Calculated properties

## Rb2MgH4 in Pnma
DFT (r2SCAN) results
net spin moment: 0.00 μB/atom

## KPd2 in Fd-3m
DFT (r2SCAN) results
net spin moment: 0.00 μB/atom

## Sr<sub>3</sub>Cu<sub>2</sub>Sc<sub>2</sub>O<sub>5</sub>S<sub>2</sub> in #139
DFT (r2SCAN) results
net spin moment: 0.00 μB/atom

## TiSn<sub>2</sub>Se<sub>4</sub> in #55
r2SCAN+rVV10 results
net spin moment: 0.00 μB/atom

## YMoO<sub>3</sub> in #62
DFT (r2SCAN) results
net spin moment: 0.00 μB/atom

## Ag<sub>2</sub>MgGeTe<sub>4</sub> in #82
hybrid DFT (HSE06) results
net spin moment: 0.00 μB/atom

## Zr<sub>2</sub>Ge in #140
BEEF-vdW results
net spin moment: 0.00 μB/atom

## ScPd<sub>2</sub>Au in #59
r2SCAN+rVV10 results
net spin moment: 0.00 μB/atom

## K2NiF4-type dicalcium germanate
hybrid DFT (HSE06) results
net spin moment: 0.00 μB/atom

## beta-zinc diphosphide in #14
DFT (r2SCAN) results
net spin moment: 0.00 μB/atom

## YbAu<sub>3</sub> in #59
DFT (PBEsol) results
net spin moment: 0.00 μB/atom

## Ce<sub>3</sub>PI<sub>3</sub> in #214
DFT (r2SCAN) results
remark: the magnetic order is undecided
net spin moment: 0.56 μB/atom

## CrB-type ZrAl in #63
DFT (r2SCAN) results
net spin moment: 0.00 μB/atom

## Pd<sub>5</sub>Au<sub>7</sub> in #12
DFT (r2SCAN) results
net spin moment: 0.00 μB/atom

## ZnSbO<sub>2</sub>Cl in #14
r2SCAN+rVV10 results
net spin moment: 0.00 μB/atom

## rhombohedral arsenic(III) telluride
r2SCAN+D4 results
net spin moment: 0.00 μB/atom

## MgIr<sub>4</sub>B<sub>4</sub> in #86
DFT (r2SCAN) results
net spin moment: 0.00 μB/atom

## Y<sub>4</sub>Ti<sub>3</sub>GeO<sub>14</sub> in #166
DFT (r2SCAN) results
net spin moment: 0.00 μB/atom

## Ag<sub>2</sub>ZnGeSe<sub>4</sub> in #82
DFT (r2SCAN) results
net spin moment: 0.00 μB/atom

## Nd<sub>2</sub>SiS<sub>5</sub> in #14
hybrid DFT (HSE06) results
remark: 4f moments left out
net spin moment: 0.00 μB/atom

## Dy<sub>4</sub>NiGa<sub>12</sub> in #229
DFT (r2SCAN) results
remark: 4f moments left out
net spin moment: 0.00 μB/atom

## BaIrAs<sub>2</sub> in #63
r2SCAN+rVV10 results
net spin moment: 0.00 μB/atom

## Ba<sub>8</sub>Sr<sub>2</sub>Au<sub>3</sub>WO<sub>16</sub> in #115
DFT (r2SCAN) results
remark: the magnetic order is undecided
net spin moment: 0.03 μB/atom

## NaLaSb in P63/mmc
DFT (r2SCAN) results
net spin moment: 0.00 μB/atom